Computed values

According to r2SCAN with half a core hole, an O atom (neighbours Zn at 1.89 Å (which has 4 O), Zn at 2.03 Å (4 O), Zn at 2.04 Å (3 O), In at 2.45 Å (6 O); 2.59 Å from the defect) at an O vacancy (charge 0; the missing O was bonded to 1 In and 3 Zn; nearest metals Zn at 1.6 Å, Zn at 1.8 Å, In at 1.9 Å, Zn at 2.5 Å and Ga at 3.3 Å) in amorphous InGaZnO$_{4}$ (a-InGaZnO$_{4}$) (remark: such values missed their lab check; a learned potential made the glass) has an O K-edge XANES onset shift (same atom, with defect minus without) of -0.30 eV and an E$_{centroid}$(with defect) − E$_{centroid}$(without defect) for the same atom's O K-edge absorption of -0.23 eV.